First-principles data

Li2ThPt2 (No. 166) / r2SCAN, intrinsic part, bands filled at 300 K / SHC for spin along the spin-current direction (r2SCAN) 308 ħ/e S/cm / σ_SH (r2SCAN) 645 ħ/e S/cm
ScHf2N3 (P-3m1) / Eliashberg theory (on r2SCAN's linear response, with PBEsol's spin-orbit correction) / Sommerfeld coefficient γ (r2SCAN, SOC-corrected where applicable) 5.73 mJ/(mol K²) / r2SCAN superconducting critical temperature from the anisotropic Eliashberg equations with any spin–orbit coupling (SOC) correction applied 5.6 K / total EPC strength 0.617 / T_c (iso. Eliashberg, r2SCAN, incl. any SOC correction) 5.2 K / relative spread of the superconducting gap over the Fermi surface (r2SCAN, with any SOC correction) 53 % / London magnetic penetration depth of the defect-free crystal (r2SCAN plus any SOC correction) 36 nm
BaSrCeZrO6 (P21) / r2SCAN / enthalpy of formation -3.49 eV per atom
magnesium diarsenate (Mg2As2O7) (No. 5) / a photodiode's simulation (drift-diffusion, with HSE06's gap and AMSET on r2SCAN's bands) / bandwidth (BW) as a photodiode 2.95 GHz / efficiency-bandwidth product 2.95 GHz / saturation photocurrent density 337.3 A/cm² / photodiode quantum efficiency (QE) at 193 nm 100 %
Hf2Cd (No. 139) / the bands' velocities (r2SCAN, with PBEsol's spin-orbit correction) / plasma energy ħω_p calculated with r2SCAN, including any SOC shift 3.59 eV
Cd3Se2S (No. 9) / a thermal average over PBEsol's bands (fitted to HSE06's, with spin-orbit coupling) / valence-band conductivity effective mass based on HSE06 bands 0.818 mₑ
Lu2CuO4 (I4/mmm) / r2SCAN+U / maximum on-site magnetic moment 0.57 Bohr magnetons / saturation magnetization 0.00 T / energy of the lowest non-ferromagnetic order relative to the ferromagnetic state -176 meV per magnetic atom
SrNdInO4 (No. 107), (110) surface plane / r2SCAN (remark: 4f levels left out) / ionization potential 5.70 eV